Calculated properties

B3LYP-D4/C-PCM run on the first transition state in the aqueous cleavage of the Si-Si bond of Si(SiH3)(OH)2-SiH3 (a cluster model of silicon) by HF with acetic acid, 3 further explicit waters, etchant at 1 mol/L, its parts already together, associative path; at this point: Si-F forms finished: Si-Si distance (bond to the leaving group) = 2.340 Å, magnitude of the imaginary frequency = 60 cm-1, Si-F distance (forming bond) = 2.241 Å, angle between the forming bond and the bond to the leaving group = 77 degrees
B3LYP-D4/C-PCM run on the second transition state in the aqueous oxidation of the Si-Si bond of Si(GeH3)(SiH3)(OH)-SiH3 (a cluster model of SiGe) by HO2⁻, 3 further explicit waters, etchant at 1 mol/L, multistep oxidation; at this point: Si-O forms, Si-Si breaks, O-O breaks and H transfer finished: Si-Si distance (bond to the leaving group) = 2.497 Å, magnitude of the imaginary frequency = 366 cm-1
B3LYP-D4/C-PCM run on third transition state in the aqueous cleavage of the Si-Si bond of SiH2-Si on an edge of a ten-atom cage cut from silicon and capped with H, as on a (100) face (a cluster model of silicon) by OH⁻, 3 further explicit waters, etchant at 1 mol/L, associative path; at this point: H transfer finished: Si-Si distance (bond to the leaving group) = 4.179 Å, magnitude of the imaginary frequency = 1403 cm-1
B3LYP-D4/C-PCM run on second transition state in the aqueous cleavage of the Si-Si bond of SiH2(OH)-Si(OH)3 (a cluster model of silicon) by water, 3 further explicit waters, in pure water, associative path; at this point: Si-Si breaks finished: Si-Si distance (bond to the leaving group) = 2.963 Å, magnitude of the imaginary frequency = 88 cm-1
B3LYP-D4/C-PCM run on the third transition state in the aqueous cleavage of the Si-Si bond of Si(OH)3-SiH3 (a cluster model of silicon) by OH⁻, 2 further explicit waters, etchant at 1 mol/L, associative path; at this point: H transfer finished: Si-Si distance (bond to the leaving group) = 4.087 Å, magnitude of the imaginary frequency = 1014 cm-1
B3LYP-D4/C-PCM run on the second transition state in the aqueous cleavage of the Si-Si bond of Si(SiH3)F2-SiH3 (a cluster model of silicon) by water (helped by ethylenediamine), 3 further explicit waters, etchant at 1 mol/L, associative path; at this point: H transfer finished: Si-Si distance (bond to the leaving group) = 2.354 Å, magnitude of the imaginary frequency = 854 cm-1
ωB97X-D3(BJ) run on gaseous Si(SiH3)F3⁺, doublet, cation of: trifluoro(silyl)silane finished: Si-Si distance = 2.680 Å, Si-F distance (center to ligand) = 1.550 Å, F-Si-F angle (at the central atom) = 116 degrees, F-Si-Si angle (at the central atom) = 102 degrees
B3LYP-D4/C-PCM run on second transition state in the aqueous oxidation of the Si-Si bond of Si(SiH3)(OH)F-SiH3 (a cluster model of silicon) by HO2⁻, 3 further explicit waters, etchant at 1 mol/L, multistep oxidation; at this point: Si-O forms, Si-Si breaks and O-O breaks finished: Si-Si distance (bond to the leaving group) = 2.461 Å, magnitude of the imaginary frequency = 340 cm-1
B3LYP-D4/C-PCM run on the fourth transition state in the aqueous cleavage of the Si-Si bond of Si(SiH3)F2-SiH3 (a cluster model of silicon) by HF2⁻, 3 further explicit waters, etchant at 1 mol/L, associative path; at this point: 2 H transfers finished: Si-Si distance (bond to the leaving group) = 5.815 Å, magnitude of the imaginary frequency = 689 cm-1
B3LYP-D4/C-PCM run on second intermediate in the aqueous oxidation of the Si-Si bond of Si(SiH3)(OH)2-SiH3 (a cluster model of silicon) by H2O2, 3 further explicit waters, etchant at 1 mol/L, multistep oxidation; at this point: adduct finished: Si-Si distance (bond to the leaving group) = 2.358 Å
B3LYP-D4/C-PCM run on second intermediate in the aqueous cleavage of the Si-Si bond of Si(SiH3)2F-SiH3 (a cluster model of silicon) by F⁻, 3 further explicit waters, etchant at 1 mol/L, associative path; at this point: with the bond broken and a new group on the center finished: Si-Si distance (bond to the leaving group) = 3.346 Å
B3LYP-D4/C-PCM run on second intermediate in the aqueous cleavage of the Si-Si bond of SiF2-Si on an edge of a ten-atom cage cut from silicon and capped with H, as on a (100) face (a cluster model of silicon) by water, 3 further explicit waters, in pure water, associative path; at this point: with the bond broken and a new group on the center finished: Si-Si distance (bond to the leaving group) = 4.218 Å, Si-O distance (new bond) = 1.626 Å, angle between the new bond and the bond to the leaving group = 40 degrees
B3LYP-D4/C-PCM run on the second transition state in the aqueous oxidation of the Si-Si bond of SiH2F-SiH3 (a cluster model of silicon) by HO2⁻, 3 further explicit waters, etchant at 1 mol/L, multistep oxidation; at this point: Si-O forms and Si-O breaks finished: Si-Si distance (bond to the leaving group) = 2.346 Å, magnitude of the imaginary frequency = 67 cm-1, Si-O distance (forming bond) = 2.958 Å, angle between the forming bond and the bond to the leaving group = 44 degrees
B3LYP-D4/C-PCM run on the third transition state in the aqueous cleavage of the Si-Si bond of SiH(GeH3)(SiH3)-SiH3 (a cluster model of SiGe) by OH⁻, 3 further explicit waters, etchant at 1 mol/L, associative path; at this point: H transfer finished: Si-Si distance (bond to the leaving group) = 4.023 Å, magnitude of the imaginary frequency = 835 cm-1
B3LYP-D4/C-PCM run on intermediate in the aqueous cleavage of the Si-Si bond of Si(SiH3)2(OH)-SiH3 (a cluster model of silicon) by water (helped by HF), 3 further explicit waters, etchant at 1 mol/L, associative path; at this point: adduct finished: Si-Si distance (bond to the leaving group) = 2.509 Å
B3LYP-D4/C-PCM run on the first intermediate in the aqueous cleavage of the Si-Si bond of Si(OH)3-SiH3 (a cluster model of silicon) by HF2⁻ with NH4⁺, 3 further explicit waters, etchant at 1 mol/L, its parts already together, associative path; at this point: adduct finished: Si-Si distance (bond to the leaving group) = 2.357 Å, Si-F distance (new bond) = 1.776 Å, angle between the new bond and the bond to the leaving group = 87 degrees
B3LYP-D4/C-PCM run on second transition state in the aqueous oxidation of the Si-Si bond of SiH(OSiH3)2-SiH3 (a cluster model of silicon's native oxide) by HO2⁻, 3 further explicit waters, etchant at 1 mol/L, multistep oxidation; at this point: Si-O forms, Si-Si breaks and O-O breaks finished: Si-Si distance (bond to the leaving group) = 2.464 Å, magnitude of the imaginary frequency = 472 cm-1
B3LYP-D4/C-PCM run on the first intermediate in the aqueous cleavage of the Si-Si bond of Si(OH)-Si at a corner of a ten-atom cage cut from silicon and capped with H, as on a (111) face (a cluster model of silicon) by water, 3 further explicit waters, in pure water, associative path; at this point: adduct finished: Si-Si distance (bond to the leaving group) = 2.860 Å
B3LYP-D4/C-PCM run on first transition state in the aqueous oxidation of the Si-Si bond of Si(OH)2F-SiH3 (a cluster model of silicon) by HO2⁻, 3 further explicit waters, etchant at 1 mol/L, multistep oxidation; at this point: Si-O forms finished: Si-Si distance (bond to the leaving group) = 2.329 Å, magnitude of the imaginary frequency = 75 cm-1, Si-O distance (forming bond) = 2.421 Å, angle between the forming bond and the bond to the leaving group = 74 degrees
B3LYP-D4/C-PCM run on intermediate in the aqueous oxidation of the Si-Si bond of SiH-Si under the dimer of a nine-atom cage cut from Si(100) and capped with H (a cluster model of silicon) by H2O2, 3 further explicit waters, etchant at 1 mol/L, multistep oxidation; at this point: with the bond whole finished: Si-Si distance (bond to the leaving group) = 2.374 Å
B3LYP-D4/C-PCM run on second transition state in the aqueous oxidation of the Si-Si bond of SiH2(OH)-SiF3 (a cluster model of silicon) by H2O2, 3 further explicit waters, etchant at 1 mol/L, multistep oxidation; at this point: Si-O forms, Si-Si breaks, O-O breaks and H transfer finished: Si-Si distance (bond to the leaving group) = 2.427 Å, magnitude of the imaginary frequency = 348 cm-1, Si-O distance (forming bond) = 2.519 Å, angle between the forming bond and the bond to the leaving group = 40 degrees
B3LYP-D4/C-PCM run on first intermediate in the aqueous cleavage of the Si-Si bond of SiH(OH)-Si on an edge of a ten-atom cage cut from silicon and capped with H, as on a (100) face (a cluster model of silicon) by HF, 3 further explicit waters, etchant at 1 mol/L, associative path; at this point: adduct finished: Si-Si distance (bond to the leaving group) = 2.368 Å, Si-F distance (new bond) = 1.847 Å, angle between the new bond and the bond to the leaving group = 88 degrees
B3LYP-D4/C-PCM run on the second transition state in the aqueous cleavage of the Si-Si bond of SiH2F-SiH3 (a cluster model of silicon) by HF2⁻, 3 further explicit waters, etchant at 1 mol/L, associative path; at this point: Si-Si breaks finished: Si-Si distance (bond to the leaving group) = 3.088 Å, magnitude of the imaginary frequency = 86 cm-1
B3LYP-D4/C-PCM run on first transition state in the aqueous cleavage of the Si-Si bond of SiH(SiH3)2-SiH3 (a cluster model of silicon) by water (helped by F⁻), 3 further explicit waters, etchant at 1 mol/L, associative path; at this point: Si-O forms and 2 H transfers finished: Si-Si distance (bond to the leaving group) = 2.338 Å, magnitude of the imaginary frequency = 111 cm-1, Si-O distance (forming bond) = 2.231 Å, angle between the forming bond and the bond to the leaving group = 87 degrees
B3LYP-D4/C-PCM run on second intermediate in the aqueous cleavage of the Si-Si bond of SiH2(OH)-SiH2BH3⁻ (a cluster model of boron-doped silicon) by OH⁻, 3 further explicit waters, etchant at 1 mol/L, associative path; at this point: with the bond broken and a new group on the center (remark: continuum solvation is poor at so high a charge) finished: Si-Si distance (bond to the leaving group) = 3.948 Å
B3LYP-D4/C-PCM run on second transition state in the aqueous oxidation of the Si-Si bond of Si(SiH3)(OH)2-SiH3 (a cluster model of silicon) by H2O2 with HCl, 3 further explicit waters, etchant at 1 mol/L, its parts already together, multistep oxidation; at this point: Si-O forms, Si-Si breaks, O-O breaks and H transfer finished: Si-Si distance (bond to the leaving group) = 2.471 Å, magnitude of the imaginary frequency = 449 cm-1
B3LYP-D4/C-PCM run on first intermediate in the aqueous cleavage of the Si-Si bond of SiH-Si across the dimer of a nine-atom cage cut from Si(100) and capped with H (a cluster model of silicon) by F⁻, 3 further explicit waters, etchant at 1 mol/L, associative path; at this point: adduct finished: Si-Si distance (bond to the leaving group) = 2.376 Å, Si-F distance (new bond) = 1.908 Å, angle between the new bond and the bond to the leaving group = 87 degrees
B3LYP-D4/C-PCM run on the second transition state in the aqueous cleavage of the Si-Si bond of Si(AsH2)(SiH3)(OH)-SiH3 (a cluster model of silicon with arsenic) by water, 3 further explicit waters, in pure water, direct path with no adduct; at this point: 3 H transfers finished: Si-Si distance (bond to the leaving group) = 4.104 Å, magnitude of the imaginary frequency = 459 cm-1
B3LYP-D4/C-PCM run on second intermediate in the aqueous cleavage of the Si-Si bond of SiHF2-SiH3 (a cluster model of silicon) by HF2⁻, 3 further explicit waters, etchant at 1 mol/L, associative path; at this point: adduct finished: Si-Si distance (bond to the leaving group) = 2.400 Å
ωB97X-D3(BJ) run on the transition state of the gas-phase oxidative addition Co(CO)2(NO) + Si2H6 → Co(SiH3)2(CO)2(NO), singlet path, step 2 of 2 (remark: spin-contaminated) finished: Si-Si distance (bond that the reaction breaks) = 3.67 Å, Si-Si Mayer bond order (bond that the reaction breaks) = 0.00, Co-Si distance (shorter bond that the reaction forms) = 2.27 Å, Co-Si Mayer bond order (shorter bond that the reaction forms) = 0.71, Co-Si distance (longer bond that the reaction forms) = 2.31 Å, Co-Si Mayer bond order (longer bond that the reaction forms) = 0.69
B3LYP-D4/C-PCM run on second transition state in the aqueous cleavage of the Si-Si bond of Si(AsH2)(SiH3)(OH)-SiH3 (a cluster model of silicon with arsenic) by HF, 3 further explicit waters, etchant at 1 mol/L, associative path; at this point: Si-Si breaks and 2 H transfers finished: Si-Si distance (bond to the leaving group) = 3.444 Å, magnitude of the imaginary frequency = 80 cm-1
B3LYP-D4/C-PCM run on the second transition state in the aqueous oxidation of the Si-Si bond of Si(SiH3)F2-SiH3 (a cluster model of silicon) by H2O2, 3 further explicit waters, etchant at 1 mol/L, multistep oxidation; at this point: Si-O forms, Si-Si breaks, O-O breaks and H transfer finished: Si-Si distance (bond to the leaving group) = 2.446 Å, magnitude of the imaginary frequency = 272 cm-1